DFT results

formula; symmetry; functional; remark; energy of mixing from Fe2Ga and Ru2Ga in the Cmcm structure [meV/atom]
FeRuGa; Pm; HSE; doubtful: it includes the strain energy of another functional's geometry; -150.3